Computed values

adatom of oxygen on the PtSi(011) surface terminated by silicon atoms, axes b < a < c, the most weakly bound atom of an adsorbed layer of 5.1 O atoms/nm² (4 per cell), with the others left on the surface, most stable site by rev-vdW-DF2 (remark: the layer reconstructs the surface, and other reconstructions may be lower) => largest displacement of a host atom (in the cell, from all its O atoms together) 1.69 Å, strain energy of the host lattice (in the cell, from all its O atoms together) 3.21 eV